Task: estimate the r2SCAN+rVV10 result for the band of the twist of CH2 bonded to two C (mixed with the rock of CH3 bonded to C; one mode per cell) at the reacting site before the step O-Ru(EtCp)* + N2H4 → O-Ru(NHNH2)* + EtCpH (earlier: Ru(EtCp)(dmpd) binds at O-H and loses dmpd as Hdmpd; dmpd = 2,4-dimethylpentadienyl) on hydroxylated α-cristobalite SiO2(101) (single silanols, 4.9 OH/nm²) (1.6 nm² cell) (remark: such values missed their lab check in r2SCAN+rVV10).
Answer: wave number (harmonic) 1281 cm-1 and vibrational wavenumber in the harmonic approximation with hydrogen exchanged for deuterium 978 cm-1